thermal ALD of CuAl on Al/Cu-terminated η2-CuAl(001) (axes b < c < a) from [Cu(iPr-amd)]2, then Al(CH3CH(CH2)CH3)3, doses: 10 Pa for 2 s then 100 Pa for 10 s, with 5 s purges, iPr-amd: N,N'-diisopropylacetamidinate / a mean-field microkinetic model on rev-vdW-DF2 (worse than guessing on published processes) (remark: this model missed its lab check; growth from the precursor alone may be false; the precursor already loosens a ligand as it lands; the model has no sink for the precursor's carbon, so any that stays limits growth; the cycles deposit an excess of the co-reactant's metal, off the film's composition; the co-reactant alone keeps depositing its own metal) / net Al growth per cycle (400 °C) 7.1e+06 atoms/nm² / net Cu growth per cycle (400 °C) 3.2 atoms/nm²
a-In–Ga–Zn–O with cation ratio In:Ga:Zn = 2:1:3, O atom (bonded to 1 In and 2 Zn; 2.90 Å from the defect) at an O vacancy (charge +2; the missing O was bonded to 3 In and 1 Zn; nearest metals Zn at 2.1 Å, In at 2.2 Å, In at 2.4 Å, In at 2.6 Å and In at 3.5 Å) / HSE06 on r²SCAN geometries (remark: such values missed their lab check; a learned potential made the glass; includes a lasting rearrangement of the glass) / quadrupole coupling C_Q of ¹⁷O 5.57 MHz
regular C-C bond with added Cl near the SiO2/4H-SiC interface (polar faces, model 4), 1.1 Å inside 4H-SiC from interface 1, SiO2/4H-SiC on the (0001) Si face / HISS (remark: one site in one model; the passivant doesn't stay bonded at the defect; the defect moves or rebonds away from this site; its depth differs with its charge; the same calculation in HSE06 missed its lab check) / transition level above valence band of 4H-SiC (+1/-1) 1.66 eV
dissociation of adsorbed NH3 into adsorbed NH2 and H on Ir(111) with 1.9 preadsorbed Cp ligands per nm², lateral cell area: 1.61 nm² / optB88-vdW//rev-vdW-DF2 (remark: the same calculation in rev-vdW-DF2 missed its lab check on clean surfaces' barriers; the layer has a lower arrangement that the search missed; any barrier to entering the layer is left out) / energy of the transition state relative to the gas-phase reactant 0.21 eV
adsorbed AlHI2 on the Al-terminated ZrAl3(110) slab in the D0₂₃ structure / detailed balance with unit sticking on r²SCAN+rVV10//rev-vdW-DF2 (remark: the same calculation in rev-vdW-DF2 missed its lab check on binding energies) / log10 of the desorption rate constant in s⁻¹ (200 °C) -11.0 / log10 of the desorption rate constant in s⁻¹ (300 °C) -6.1 / log10 of the desorption rate constant in s⁻¹ (400 °C) -2.7
bare β-Ga2O3(010), Al atom (in C4H10AlO; bonded to C and O, and to 3 O of the surface) of reacted AlMe2(OiPr) (split into C4H10AlO (on Ga and O) and CH3 (on Ga)), coverage 0.73 per nm² / r²SCAN+rVV10 (remark: the surface is metastable, as it has a lower form; other products may be lower) / bond length Al-C 1.95 Å / bond length Al-O 1.99 Å / shortest bond length Al-O (to the surface) 1.82 Å / longest bond length Al-O (to the surface) 2.09 Å / height above the adsorbate-free surface's top heavy atom 1.3 Å
an extra Ir atom in amorphous La2Si2O7, charge 0, mean over cells / PBEsol on r²SCAN geometries (remark: not checked against measurements; a learned potential made the glass) / barrier to migrate 10 Å from its lowest site 2.40 eV
the reaction 4 Al(CH3CH(CH2)CH3)3(g) + 9/2 [Cu(Me-amd)]2(g) → Cu9Al4(s) + 9 HMe-amd(g) + 12 CH3C(CH2)CH3(g) + 3/2 H2(g), HMe-amd: N,N'-dimethylacetamidine, Me-amd: N,N'-dimethylacetamidinate / CCSD(T) with measured sublimation enthalpies and rev-vdW-DF2's formation energy of the solid / reaction enthalpy at 298 K 3.18 eV
corundum (Al2O3), point defect Ni_i, charge +3, spin 1/2, about Ci symmetry, nucleus: O with 4 Al at 1.89 to 2.09 Å and 1 Ni at 1.98 Å, 1.98 Å from the atom with the most spin, mean of 2 alike / DD-PBE0 on HSE06 geometries / isotropic ¹⁷O hyperfine coupling a -51.0 MHz / axial ¹⁷O hyperfine coupling b (A∥ = a + 2b) -19.3 MHz / quadrupole coupling eQVzz/h of ¹⁷O 2.37 MHz / net spin on the atom (in its Voronoi cell) 0.101 electrons
monoclinic InGaZnO4 (space group P2/m), (Si_Ga–Zn_Ga) defect complex, ordered cation arrangement, net magnetization 1 μB (q = +1), 0 μB (q = 0) / HISS + one-dimensional multiphonon theory with HSE06 coupling (remark: the carrier changes its orbital on the way; other routes probably dominate; such values missed their lab check badly, and real capture can be far faster) / direct multiphonon capture cross-section at 300 K (electron capture at charge +1) 3.2e-23 cm²
CH2CH2OH on Cp-precovered Rh(111) (1.9 Cp/nm²), lateral cell area: 1.57 nm² / r²SCAN+rVV10//rev-vdW-DF2 (remark: the same calculation in rev-vdW-DF2 missed its lab check on clean surfaces; the slab's lower magnetic state isn't used) / formation energy (against CH4(g), H2O(g) and H2(g)) 1.54 eV
a-In–Ga–Zn–O with cation ratio In:Ga:Zn = 1:1:2, O atom (neighbours Ga at 1.84 Å (which has 4 O), Ga at 1.88 Å (4 O), Zn at 1.95 Å (4 O)), defect-free, melt-quenched sample 7 / LAK ΔSCF on r²SCAN geometries (remark: not checked against measurements; a learned potential made the glass) / core-level O 1s binding-energy shift (relative to its element's mean in the defect-free film) 0.47 eV